First-principles data

* m-zirconium oxide, oxygen vacancies, threefold O site, neutral, 1×10²⁰ cm⁻³, axes labelled a < b < c: r2SCAN + T-matrix and Boltzmann transport (remark: this method missed its lab check; the change in the bonds probably reaches beyond the atoms calculated; the host's anharmonic force constants fit less well than usual; a lower structure may have been missed; this charge state may not be the stable one) lattice thermal conductivity along the a axis at room temperature 9.60 W/m·K, κL along b at room temperature 10.8 W/m·K, lattice thermal conductivity perpendicular to the ab plane at room temperature 8.47 W/m·K
* zinc-blende aluminum antimonide, Fe at an interstitial site (Fe(i)), uncharged, 2 unpaired e⁻: r2SCAN + T-matrix and Boltzmann transport (remark: this method missed its lab check; leaves out scattering by the defect's spin or reorientation) phonon thermal conductivity at room temperature and a defect density of 1 × 10¹⁷ cm⁻³ 62.7 W/m·K, phonon thermal conductivity at room temperature and a defect density of 1 × 10¹⁸ cm⁻³ 61.7 W/m·K, phonon thermal conductivity at room temperature and a defect density of 1 × 10¹⁹ cm⁻³ 55.0 W/m·K, lattice thermal conductivity at room temperature for a defect concentration of 1 × 10²⁰ cm⁻³ 34.0 W/m·K, lattice thermal conductivity (LTC) with 1 × 10^21 defects/cm^3 at room temperature 13.4 W/m·K
* wurtzite indium(III) nitride, In-site Y (YIn), direction-averaged, at a neutral defect density of 1e20 cm^-3: r2SCAN + T-matrix and Boltzmann transport (remark: this method missed its lab check) lattice thermal conductivity at room temperature with defect scattering from the mass difference only 103 W/m·K, phonon thermal conductivity at room temperature with defect-induced force-constant changes but no mass difference 95.3 W/m·K
* ZnInGaO4 (R3m), Er on In's site, ordered model, neutral, 1e20 defects/cm³: HSE06 (partly with r2SCAN force constants) + T-matrix and Boltzmann transport (remark: the same calculation in r2SCAN missed its lab check; the real, disordered material conducts heat much less well) lattice thermal conductivity along the c axis at room temperature 16.0 W/m·K
* 3C-silicon carbide, C-site Li (LiC), charge state +1, 2 unpaired electrons, off-site Li resembling a vacancy-interstitial pair, free-carrier scattering neglected, defect concentration 1 × 10²⁰ cm⁻³: HSE06 (partly with r2SCAN force constants) + T-matrix and Boltzmann transport (remark: the same calculation in r2SCAN missed its lab check on dopants that give free carriers; the defect's scattering is probably a little low; leaves out scattering by the defect's spin or reorientation; may not be converged in the phonon mesh; from a small supercell, whose images affect the defect strongly; rough, as a distortion around the defect is nearly unstable) lattice contribution to thermal conductivity at room temperature including boundary scattering with Lb = 20 nm 27.1 W/m·K, lattice contribution to thermal conductivity at room temperature including boundary scattering with Lb = 100 nm 51.4 W/m·K, lattice contribution to thermal conductivity at room temperature including boundary scattering with Lb = 1000 nm 67.9 W/m·K
* wurtzite zinc(II) oxide, Zn-site Au (AuZn), charge state +1, off-center Au, free-carrier scattering neglected, defect concentration 1×10²⁰ cm⁻³: PBEsol (partly with r2SCAN force constants) + T-matrix and Boltzmann transport (remark: the same calculation in r2SCAN missed its lab check on dopants that give free carriers; the defect's scattering is probably a little low; sensitive to a small gap between the defect's levels) κ_lat perpendicular to c at room temperature 24.1 W/m·K, lattice thermal conductivity along the c axis at room temperature 28.4 W/m·K
* zinc-blende ZnSe (F-43m), Se-site P (PSe), -1 charge state, 1 × 10²⁰ defects per cm³, excluding phonon scattering by free carriers: PBEsol (partly with r2SCAN force constants) + T-matrix and Boltzmann transport (remark: the same calculation in r2SCAN missed its lab check on dopants that give free carriers; the defect's scattering is probably a little low) lattice contribution to thermal conductivity at room temperature including boundary scattering with Lb = 20 nm 3.55 W/m·K, lattice contribution to thermal conductivity at room temperature including boundary scattering with Lb = 100 nm 7.01 W/m·K, lattice contribution to thermal conductivity at room temperature including boundary scattering with Lb = 1000 nm 12.3 W/m·K
* cubic boron nitride, Al at an interstitial site (Al(i)), q = +1, no scattering by free electrons or holes: r2SCAN + T-matrix and Boltzmann transport (remark: this method missed its lab check on dopants that give free carriers; the defect's scattering is probably a little low) phonon thermal conductivity at room temperature and a defect density of 1 × 10¹⁷ cm⁻³ 809 W/m·K, phonon thermal conductivity at room temperature and a defect density of 1 × 10¹⁸ cm⁻³ 763 W/m·K, phonon thermal conductivity at room temperature and a defect density of 1 × 10¹⁹ cm⁻³ 542 W/m·K, lattice thermal conductivity at room temperature for a defect concentration of 1 × 10²⁰ cm⁻³ 222 W/m·K